Computed values

Formula  Theory  Remark  Result
cubic ZnS (110)/rhombohedral CsICl2 (01-12) interface  r2SCAN+rVV10  -  work of separation 0.39 J/m²; shortest distance across 2.47 Å; interface dipole 0.66 eV
Pm-3m RuAl(110) on Pbam Ca2SnO4(010)  r2SCAN+rVV10  this method failed a lab check: work of separation  work of separation 2.42 J/m²
R-3m Pt2Te3(0001) on C2/m Ni3Sn4(20-1)  r2SCAN+rVV10  -  work of separation 0.93 J/m²; shortest distance across 2.54 Å; contact potential 0.20 eV
hexagonal Ni3N (10-11)/cubic GeTe (110) interface  r2SCAN+rVV10  this method failed a lab check: work of separation  work of separation 2.67 J/m²
Cd (0001) on PbO (001) (litharge type)  r2SCAN+rVV10  this method failed a lab check: a work of adhesion's change between two substrates  work of separation 0.33 J/m²; work of adhesion (at most twice the metal's surface energy) 0.33 J/m²; contact angle 106 degrees
orthorhombic Nb5B6 (010)/cubic CaF2 (111) interface  r2SCAN+rVV10  this method failed a lab check: work of separation  work of separation 1.04 J/m²
tetragonal HfO2 (101)/rhombohedral Sb2Te3 (0001) interface  r2SCAN+rVV10  -  work of separation 0.42 J/m²; shortest distance across 2.92 Å; interface dipole 0.17 eV
tetragonal MgF2 (100)/cubic CrN (100) interface  r2SCAN+rVV10  -  work of separation 1.01 J/m²; shortest distance across 2.03 Å; interface dipole -0.34 eV
orthorhombic Nb5B6 (010)/tetragonal ZrO2 (001) interface  r2SCAN+rVV10  this method failed a lab check: work of separation  work of separation 2.61 J/m²
cubic Cu (100)/orthorhombic ZrSi (010) interface  r2SCAN+rVV10  -  work of separation 2.97 J/m²; shortest distance across 2.24 Å; contact potential 0.07 eV
hexagonal AlN (11-20)/orthorhombic FeP2 (010) interface  r2SCAN+rVV10  -  work of separation 1.95 J/m²; shortest distance across 1.71 Å; interface dipole -1.30 eV
cubic CaF2 (111)/orthorhombic BaPdS2 (010) interface  r2SCAN+rVV10  -  work of separation 0.41 J/m²; shortest distance across 2.54 Å; interface dipole 0.31 eV
Fd-3m TiW(110) [bcc (110)] on I-42d CuAlS2(110)  r2SCAN+rVV10  this method failed a lab check: work of separation  work of separation 2.20 J/m²
Pt(001) on SrO(001) (rock salt structure)  r2SCAN+rVV10  this method failed a lab check: a work of adhesion's change between two substrates  work of separation 1.34 J/m²; work of adhesion (at most twice the metal's surface energy) 1.34 J/m²; contact angle 118 degrees
cubic ZnAl2O4 (110)/tetragonal Ga2AsP (100) [zincblende (110)] interface  r2SCAN+rVV10  -  work of separation 1.24 J/m²; shortest distance across 1.92 Å; interface dipole -0.16 eV
Pd (111) on GeO2 (110) (rutile structure)  r2SCAN+rVV10  this method failed a lab check: a work of adhesion's change between two substrates  work of separation 1.19 J/m²; work of adhesion (at most twice the metal's surface energy) 1.19 J/m²; contact angle 112 degrees